* PtWZr₆ (I4/mmm): AM05 average DOS within approximately ±0.2 eV of the Fermi level 1.161 states/eV per atom
* Ru₅Ge (P-3m1): r2SCAN average DOS within approximately ±0.2 eV of the Fermi level 1.117 states/eV per atom
* CuAuSr₂ (Amm2): LAK average DOS within approximately ±0.2 eV of the Fermi level 0.552 states/eV per atom, Fermi-surface average of vF 5.149 10⁵ m/s
* TiLaSi (P4/nmm): mBEEF average DOS within approximately ±0.2 eV of the Fermi level 1.199 states/eV per atom